Crystal & Space group & Theory & Shortest Sb–neighbor distance in the first coordination shell [Å] & Longest center-to-vertex distance in the Sb coordination polyhedron [Å] \\
\hline
CsH2SbO4 & P21 & PBE & 1.880 & 1.945 \\
BiSb & P2/m & PBEsol & 2.925 & 3.503 \\